DFT results

Formula  Symmetry  System  Method  Remark  Result  experiment
Ta2MoRu3Si3  Amm2, #38  -  rSCAN  doubtful: the average over energy may be far from the value at the Fermi level itself, and can even change the other way  DOS within ~0.2 eV of EF 0.625 states/eV per atom  -
K2ClBr  R-3m, #166  -  DFT (PBEsol)  -  static dielectric constant ε0 5.2  -
HgCdSTe  P3m1  +1.5% uniaxial strain along [11-20], other dimensions held  Stillinger-Weber (force field)  without LO-TO splitting  highest phonon wavenumber at q = 0 (without LO–TO splitting) 343 1/cm  -
Lu2Ge2O5  P-3m1, #164  -  vdW-DF-cx  doubtful: it includes the strain energy of another functional's geometry  E_f -2.33 eV atom⁻¹  -
Ni3Al4  C2/m, #12  -  MEAM (force field)  doubtful: it relaxed to a cell whose proportions differ from the given one's by over 8%  atomic volume 14.0 Å³ per atom  -
K3ScI6  Fm-3m, #225  -  HSE06 hybrid DFT  -  calculated electronic band gap 3.56 eV  -
Pb2ZrTiO6  Pmm2, #25  -  PBEsol+U  doubtful  harmonic mean of the directional hole effective masses 0.521 m0  -
Ga3Te4  Fd-3m, #227  -  DFT (PBEsol)  without LO-TO splitting  highest phonon wavenumber at q = 0 (without LO–TO splitting) 182 1/cm  -
NiSb2  Pnnm, #58  +1.6% biaxial strain parallel to (010), zero out-of-plane strain  r2SCAN meta-GGA  without LO-TO splitting  highest phonon wavenumber at q = 0 (without LO–TO splitting) 229 1/cm  -
Pt3PdGe2Si2  Pm, #6  +0.8% [001] uniaxial strain  DFT-LDA  -  DOS within ~0.2 eV of EF 0.262 states/eV per atom  -
CdS  Cmc21, #36  -  PET-OMat-S (machine-learned potential)  -  E_f -0.65 eV atom⁻¹  CdS (P63mc): formation enthalpy -161.9 kJ/mol, or -0.839 eV/atom (single crystal, 298 K)
MgSnN2  R3m, #160  +1% [0001] uniaxial strain  DFT (PBE)  -  ΔE vs. the undeformed cell 0.847 meV per atom; uniaxial normal stress (compression negative) 1.952 GPa  -